Ta2O5 (Pmmn) (+1.5% uniaxial strain along [010]) was studied in r2SCAN, where its unit-cell parameter a equals 3.809 angstrom, its b-axis length equals 13.20 angstrom, its lattice constant c equals 3.865 angstrom, its mass density equals 7.554 g/cm^3, its nearest-neighbor distance averaged over all atoms equals 1.916 angstrom and its shortest center-to-vertex distance in the O coordination polyhedron equals 1.884 angstrom. As measured, unstrained Ta2O5 (orthorhombic) has a density of 8.02 g/cm³ (theoretical density).